compound & case & functional & remark & dilation across the domain wall [pm] \\
\hline
wurtzite SiC, 180° domain wall, (31-40) wall plane & IDB* structure, kink-kink separation 3.5 cells, kink-mediated wall motion using the existing kinks, ε_biax = +4% (⊥ polar axis) & r²SCAN+rVV10 & this method missed its lab check & 4 \\
wurtzite ZnS, 180° domain wall, (11-20) wall plane & IDB in the armchair configuration & r²SCAN+rVV10 & this method missed its lab check & 9 \\